lead niobium sulfide PbNbS2 (P63/mmc) / r2SCAN / perceptual lightness L* 69 / CIELAB red-green coordinate a* -2 / CIELAB b* (+ yellow, − blue) -3 / CIELAB chroma 4
intermetallic Ba2Au3In6 (P-62m) / r2SCAN / perceptual lightness L* 79 / CIELAB red-green coordinate a* 0.00 / CIELAB b* (+ yellow, − blue) -1 / CIELAB chroma 1